Computed values

- platinum solute at the Σ11[1-10](113) symmetrical tilt grain boundary in face-centered cubic iridium, most stable site, solute coverage of 1 atom per 0.86 nm²: DFT-r2SCAN solute-to-nearest-Ir distance for the Pt solute 2.74 Å, Bader charge on the Pt solute atom -0.18 e, Voronoi volume of the Pt solute 15.4 Å^3